[GGA-PBEsol] HfTi3Si4 (space group No. 6): d_min(Hf–first shell) = 2.602 angstrom, distance from hafnium to the furthest atom in its first coordination sphere = 2.829 angstrom